Simulation summary

Within MACE-MPA-0 (machine-learned potential), YScNi2Zn [Imm2] is found to have an enthalpy of formation of -0.5 eV per atom. the (110) tetragonal Ga2ZnIr3 surface [P4/mmm] (4.3 Å thick) was studied in HSE06, where its work function equals 4.9 eV. Within optPBE-vdW, Se substituting for I (site 3 of 3) in W2O3I4 [P-1] (1 in 16) (remark: doubtful: the moment doesn't fit the electron count, so bands are partly filled on this k-mesh) is found to have a total spin magnetic moment of the cell of 0.888 Bohr magnetons and a maximum local spin moment of 0.172 Bohr magnetons. the (10-10) hexagonal AlNiPdHf surface [P6_3mc] (10.8 Å thick) was studied in HSE06, where its work function equals 3.8 eV. Within PBEsol+D3, the (100) surface of CsCdInP2 [C2/m] (20.5 Å film) (remark: doubtful: it includes the strain energy of another functional's geometry) is found to have a surface formation energy of 0.4 J m⁻². Within r2SCAN, the (110) cubic GaIrRuCr surface [F-43m] (6.3 Å thick) (remark: not the ground state; doubtful) is found to have a magnetization M of 0.6 μB/atom. Within r2SCAN, cubic TaScCaBaO6 [F-43m] (remark: doubtful) is found to have a m_h* (harmonic average over directions) of 1.319 m0. Within rev-vdW-DF2, a neutral Ta monovacancy in hexagonal WTaSe4 [P-6m2] (vs. pure elements, 24 atoms/cell) is found to have a formation enthalpy of 3.7 eV. Ir at the Mg position in wurtz-stannite Cu2MgSiS4 (1 out of 4) was studied in r2SCAN+D3(BJ), where its substitution energy equals 4.7 eV. Within HSE06, a neutral W vacancy (site 1 of 3) in W7Mo5 [Cmmm] (24-atom cell, Mo-rich) (remark: doubtful: it includes the strain energy of another functional's geometry) is found to have a formation enthalpy of 4.2 eV. monoclinic Al8PNAs2Bi2Sb2 [Pm] was studied in PET-OMAD-S (machine-learned potential), where its elastic Debye temperature θ_D equals 252.9 K. Within r2SCAN, monoclinic Pd7SnTe8 [Cm] (distant dopant pair) is found to have a density of electronic states g(E) within roughly 0.4 eV on either side of the Fermi level of 0.535 states/eV per atom. Within PBEsol, the (100) tetragonal Ni2DyP2 surface [I4/mmm] (3.8 Å thick) is found to have a magnetization M of 0.9 μB/atom. A neutral P monovacancy in tetragonal ordered In0.25Ga0.25Al0.5P [I-4] (vs. pure elements, 32 atoms/cell) was studied in PBEsol, where its formation enthalpy equals 3.3 eV. A neutral Mo monovacancy (site 3 of 4) in monoclinic Pt3Mo7W2 [Pm] (24-atom simulation cell) was studied in PBEsol, where its density of electronic states g(E) within roughly 0.4 eV on either side of the Fermi level equals 0.875 states/eV per atom. Within HSE06, a neutral Ni vacancy (8-fold site) in TiNi3Si4 [Pmc21] (32-atom cell, from the pure elements) (remark: doubtful: it includes the strain energy of another functional's geometry) is found to have a formation enthalpy of 2.0 eV. Within PBEsol, monoclinic Co2FeRh6Ti3 [C2/m] (remark: not the ground state) is found to have a density of 9.964 g/cm³, a mean distance to the closest neighbouring atom of 2.589 Å, an a-axis lattice constant of 8.994 Å, a b-axis lattice constant of 5.361 Å, a unit-cell parameter c of 6.470 Å and a lattice parameter β (conventional cell) of 92.87 °. Within HSE06, P at the O position (site 5 of 6) in triclinic bismuth tetratitanate [P-1] (1 out of 22) is found to have an a-axis lattice constant of 14.91 Å, a b-axis lattice constant of 3.888 Å, a unit-cell parameter c of 10.35 Å, an average bond length at the dopant site (3 nearest neighbors) of 2.198 Å and a volume change per atom of 6.048 %. Within TM, Fe at the Al position in chalcopyrite copper aluminum disulfide (1 out of 8) (remark: doubtful: it includes the strain energy of another functional's geometry) is found to have a substitution energy of 2.2 eV. Within PBEsol, Pb at the In position in tetragonal InZn2LaMg [I-4m2] (1 out of 5) is found to have a density of electronic states g(E) within roughly 0.4 eV on either side of the Fermi level of 0.516 states/eV per atom. triclinic ordered Al1.75Ga0.25NP [P1] was studied in HSE06, where its calculated band-gap energy equals 1.0 eV. Within LDA, Ge at the As position (next to 4 Ga) in trigonal ordered Ga2.5Al1.5N3As [P3m1] (1 out of 6) is found to have a density of electronic states g(E) within roughly 0.4 eV on either side of the Fermi level of 0.118 states/eV per atom. Within OFR2, the (010) orthorhombic In2ZnPdPt2Hf3 surface [Amm2] (19.3 Å thick) is found to have a work function of 4.3 eV. Within PBEsol, a neutral Si monovacancy (next to 2 Ge, 2 Mo, 2 Si and 2 Ta) in monoclinic Mo3TaGe4Si4 [Pm] (vs. pure elements, 24 atoms/cell) is found to have a formation enthalpy of 3.1 eV.